Computed values

crystal	symmetry	case	functional	work function [eV]
Co$_6$Ga$_5$Al	#65	(0 1 0)-oriented surface, 6.0-Å-thick slab	PBEsol	4.9
NbMo	#221	(1 1 0)-oriented surface, 9.0-Å-thick slab	r2SCAN	4.5